Calculated properties

MnCoAs2 (space group P-3m1) was studied in DFT (r2SCAN), where its interband imaginary permittivity ε″ at 0.5 eV equals 33, its interband imaginary permittivity ε″ at 0.75 eV equals 32, its interband imaginary permittivity ε″ at 1 eV equals 28, its interband imaginary permittivity ε″ at 1.25 eV equals 25, its interband imaginary permittivity ε″ at 1.5 eV equals 20 and its interband imaginary permittivity ε″ at 2 eV equals 20. Mo2GaB (space group P63/mmc) was studied in DFT (r2SCAN), where its interband imaginary permittivity ε″ at 0.5 eV equals 7.5, its interband imaginary permittivity ε″ at 0.75 eV equals 14, its interband imaginary permittivity ε″ at 1 eV equals 20, its interband imaginary permittivity ε″ at 1.25 eV equals 20, its interband imaginary permittivity ε″ at 1.5 eV equals 28 and its interband imaginary permittivity ε″ at 2 eV equals 14. Sr4Ca4Mg (space group I4/mmm) was studied in DFT (r2SCAN), where its interband imaginary permittivity ε″ at 0.5 eV equals 57, its interband imaginary permittivity ε″ at 0.75 eV equals 29, its interband imaginary permittivity ε″ at 1 eV equals 19, its interband imaginary permittivity ε″ at 1.25 eV equals 14, its interband imaginary permittivity ε″ at 1.5 eV equals 13 and its interband imaginary permittivity ε″ at 2 eV equals 4.6. Within DFT (r2SCAN), La3Pd3Ge (space group Imm2) is found to have an interband imaginary permittivity ε″ at 0.5 eV of 48, an interband imaginary permittivity ε″ at 0.75 eV of 41, an interband imaginary permittivity ε″ at 1 eV of 46, an interband imaginary permittivity ε″ at 1.25 eV of 33, an interband imaginary permittivity ε″ at 1.5 eV of 28 and an interband imaginary permittivity ε″ at 2 eV of 15. Within DFT (r2SCAN), Y4ScS7 (space group Cm) is found to have an interband imaginary permittivity ε″ at 3 eV of 0.59 and an interband imaginary permittivity ε″ at 5 eV of 7.9. Within r2SCAN+rVV10, SrPd2Bi2 (space group P21/m) is found to have an interband imaginary permittivity ε″ at 0.5 eV of 74, an interband imaginary permittivity ε″ at 0.75 eV of 48, an interband imaginary permittivity ε″ at 1 eV of 29, an interband imaginary permittivity ε″ at 1.25 eV of 20, an interband imaginary permittivity ε″ at 1.5 eV of 15 and an interband imaginary permittivity ε″ at 2 eV of 8.6. Within DFT (r2SCAN), TaNb2W (space group P2/m) is found to have an interband imaginary permittivity ε″ at 3 eV of 19 and an interband imaginary permittivity ε″ at 5 eV of 21. Within DFT (r2SCAN), Ca4Ni3Cu (space group Pmm2) is found to have an interband imaginary permittivity ε″ at 3 eV of 8.8 and an interband imaginary permittivity ε″ at 5 eV of 3.1. Fe2C (space group P-31m) was studied in DFT (r2SCAN), where its interband imaginary permittivity ε″ at 3 eV equals 15 and its interband imaginary permittivity ε″ at 5 eV equals 9.2. Within DFT (r2SCAN), ScPtZn (space group Cmcm) is found to have an interband imaginary permittivity ε″ at 3 eV of 12 and an interband imaginary permittivity ε″ at 5 eV of 9.2. Sr7Sb3N2 (space group I4/mmm) was studied in r2SCAN+rVV10, where its interband imaginary permittivity ε″ at 3 eV equals 6.2 and its interband imaginary permittivity ε″ at 5 eV equals 6.9. InTe2 (space group Cmcm) was studied in r2SCAN+rVV10, where its interband imaginary permittivity ε″ at 3 eV equals 9.9 and its interband imaginary permittivity ε″ at 5 eV equals 8.6.